First-principles data

DFT-r2SCAN predicts that the (100) surface of BaVN3 (space group Cmcm) (4.2 Å film) (remark: doubtful: it includes the strain energy of another functional's geometry) has a surface energy of 1.34 J/m2.